Computed values

Compound & Space group & Functional & Magnetization M [μ_B/atom] \\
\hline
orthorhombic Co$_3$Pd$_3$Pt$_2$ & No. 65 & r2SCAN meta-GGA & 1.0 \\
monoclinic FeIrLi$_4$O$_6$ & No. 5 & r2SCAN+U & 0.0 \\